Within GGA-PBEsol, Pb2CGe (space group P3m1) is found to have a theoretical density of 8.492 g/cm3, an average nearest-neighbour interatomic distance of 2.410 Å, a lattice parameter along the a axis of 4.029 Å, a length of lattice vector c of 6.943 Å and an average distance from the Pb site to its first coordination shell of 2.380 Å.
Within GGA-PBE, cubic perovskite lanthanum aluminate ((111) biaxial strain, ε_∥ = +2%, ε_⊥ = 0) is found to have a calculated E_g (direct) of 3.471 eV. Measurements on unstrained LaAlO3 (perovskite, R-3c) find a band gap of 5.6 eV.
Within r²SCAN, HfWN (space group Cm) is found to have a theoretical density of 15.49 g/cm3, an average nearest-neighbour interatomic distance of 2.123 Å, a lattice parameter along the a axis of 5.316 Å, a b-axis lattice constant of 9.179 Å, a length of lattice vector c of 4.960 Å and a β (conventional cell) of 90.00 degrees.
Within MACE-MPA-0 (machine-learned potential), HfGeSi2O8 (space group I-4m2) is found to have an E_form of -2.6 eV per atom.